First-principles data

Q: What does r²SCAN give for SrPd4Bi2 [P42/mnm]?
A: The mean Bader basin volume V<sub>Bader</sub> of Sr is 19.1 Å³, the mean Bader basin volume V<sub>Bader</sub> of Pd is 19.7 Å³ and the mean Bader basin volume V<sub>Bader</sub> of Bi is 26.1 Å³.

Q: What does r²SCAN give for IrNbZr<sub>2</sub> [No. 123]?
A: The mean Bader basin volume V<sub>Bader</sub> of Zr is 14.5 Å³, the mean Bader basin volume V<sub>Bader</sub> of Nb is 19.7 Å³ and the mean Bader basin volume V<sub>Bader</sub> of Ir is 25.7 Å³.

Q: What does r²SCAN give for In<sub>3</sub>Y<sub>7</sub>N<sub>2</sub> [No. 65]?
A: The mean Bader basin volume V<sub>Bader</sub> of Y is 17.5 Å³, the mean Bader basin volume V<sub>Bader</sub> of In is 41.4 Å³ and the mean Bader basin volume V<sub>Bader</sub> of N is 15.7 Å³.

Q: What does r²SCAN give for Zn<sub>2</sub>Rh<sub>3</sub>W [No. 123]?
A: The mean Bader basin volume V<sub>Bader</sub> of W is 13.7 Å³, the mean Bader basin volume V<sub>Bader</sub> of Rh is 15.8 Å³ and the mean Bader basin volume V<sub>Bader</sub> of Zn is 10.6 Å³.